Relaxed structures from a DFT study of these cases:
- bulk wurtzite AlN; stress-free
- bulk bcc W; stress-free
- a shorted capacitor of wurtzite AlN (0001) between W(110) electrodes; 8 cation planes thick, bcc W strained to fit the film, abrupt single-domain model

They can include metastable forms, forms that only their symmetry keeps from distorting, and reference structures, such as a clean host or a free molecule. Many lattices were held, and may come from another functional. Learned potentials proposed many of the starting structures, and made any amorphous part.

A periodic stack of film and electrode (40 Al, 39 N and 30 W atoms), relaxed in r2SCAN+rVV10 with its third lattice vector free:
109
Lattice="0 5.3705 0 -7.7517 2.6853 0 4.1997 -0.7344 31.6155" pbc="T T T"
Al -4.595 2.623 0.018
Al -7.71 2.681 0.004
N -4.582 2.704 1.897
N -1.506 2.753 1.884
N -6.157 5.345 1.884
N 0.057 5.367 1.896
Al -1.517 0.919 2.42
Al -4.578 6.247 2.446
Al -6.152 3.576 2.502
Al -3.049 3.632 2.49
Al 0.063 3.586 2.495
N -1.499 0.91 4.331
N -4.598 6.274 4.346
N -6.147 3.587 4.377
N -3.048 3.596 4.37
N 0.059 3.589 4.374
Al -4.597 2.692 4.964
Al -1.494 2.695 4.958
Al -6.144 5.379 4.968
Al -3.045 5.389 4.953
Al 0.048 5.382 4.959
N -4.595 2.694 6.848
N -1.496 2.694 6.844
N -3.044 5.384 6.842
N 0.051 5.384 6.846
N -6.143 5.382 6.851
Al -3.045 3.592 7.449
Al 0.055 3.592 7.449
Al -1.496 0.906 7.454
Al -6.147 3.59 7.451
Al -4.593 6.276 7.455
N -1.494 0.906 9.338
N -6.145 3.59 9.336
N -3.044 3.591 9.335
N 0.056 3.591 9.335
N -4.594 6.276 9.339
Al -4.595 2.696 9.942
Al -1.493 2.696 9.941
Al -6.146 5.381 9.94
Al -3.044 5.381 9.94
Al 0.057 5.38 9.94
N -4.597 2.696 11.829
N -1.492 2.694 11.827
N -6.146 5.38 11.827
N -3.044 5.379 11.824
N 0.057 5.378 11.825
Al -1.493 0.902 12.428
Al 1.602 0.907 12.434
Al -3.043 3.589 12.429
Al 0.057 3.591 12.435
Al -4.593 6.273 12.429
N -1.495 0.898 14.311
N 1.592 0.912 14.324
N -3.043 3.586 14.313
N 0.057 3.594 14.324
N -4.59 6.274 14.315
Al -4.604 2.699 14.908
Al -1.492 2.684 14.919
Al 1.612 2.705 14.929
Al -3.04 5.374 14.923
Al 0.044 5.381 14.937
N -4.623 2.707 16.781
N -1.491 2.673 16.8
N 1.614 2.723 16.823
N -3.04 5.361 16.814
N 0.034 5.386 16.845
Al 1.576 0.937 17.449
Al -3.064 3.542 17.428
Al -4.561 6.305 17.446
Al 0.051 3.591 17.456
Al -1.519 6.271 17.5
W -2.947 1.606 20.038
W -0.339 2.47 20.048
W 2.268 3.312 20.042
W -0.275 5.147 19.979
W 2.344 0.617 20.072
W -2.88 4.291 20.074
W -1.592 3.362 22.247
W 0.981 1.56 22.252
W -4.177 2.459 22.281
W 0.977 4.25 22.262
W -4.182 5.151 22.269
W -1.589 6.046 22.265
W 2.273 0.676 24.508
W -2.886 1.57 24.508
W -0.303 2.465 24.515
W 2.272 3.36 24.505
W -2.888 4.252 24.512
W -0.307 5.15 24.492
W 0.984 1.559 26.729
W -1.594 3.384 26.745
W 0.993 4.254 26.744
W -4.18 5.137 26.747
W -4.173 2.446 26.757
W -1.606 6.074 26.755
W 2.222 3.267 28.924
W -2.919 4.303 28.933
W 2.326 0.544 28.953
W -0.319 2.567 28.967
W -0.329 5.263 28.968
W -2.86 6.932 28.95
N -1.95 2.768 30.915
N -3.454 5.545 30.947
N 1.138 2.796 30.975
Al 1.165 4.627 31.15
N -0.41 5.476 31.219
N 2.697 0.203 31.262
Al 2.716 1.987 31.587
Al -1.942 4.587 31.589
